DFT results

We ran rVV10 on hcp Ar [P63/mmc] (remark: doubtful: two programs disagree under rVV10) and found that its cell volume per atom is 34.7 Å3/atom.

We ran r²SCAN on monoclinic aluminum niobate [C2/m] and found that its cell volume per atom is 11.7 Å3/atom.

When AuNaTe2 [C2/m] (+2% biaxial strain in the (001) plane) is calculated with SOGGA, the computed band gap E_g is 0.00 eV.

When Ba2ZnS3 [Pnma] (+0.8% biaxial strain in the (001) plane) is calculated with HSE06, the m_e* is 0.55 m_0.